Simulation summary

## NiTeSe in P3m1, (11-20) surface, 3.7 Å film
r²SCAN results
electron affinity (EA): 4.3 eV

## HfZr2Se6 in C2/m, No. 12, two-dimensional crystal, 2L
HSE06@PBE results
electron affinity (EA): 4.8 eV

## SnPt2Se6 in C2/m, sheet, 1 layer
LDA results
electron affinity (EA): 4.7 eV

## ordered GaSe0.5S0.5 in P-3m1, No. 164, two-dimensional crystal, 4L
HSE06@PBE results
electron affinity (EA): 3.6 eV

## Hf2ZrSe6 in P-31m, No. 162, two-dimensional crystal, 1L
PBE+D3(BJ) results
electron affinity (EA): 5.0 eV

## β-NaFeO2-type LiInSe2(0 1 0) surface, 8.4 Å slab
HSE06@PBE results
electron affinity (EA): 3.8 eV

## CdZnCl4 in C2/m, sheet, 2 layers
LDA results
electron affinity (EA): 4.3 eV

## rhombohedral Bi2Se3, two-dimensional crystal, 1L
LDA results
electron affinity (EA): 5.4 eV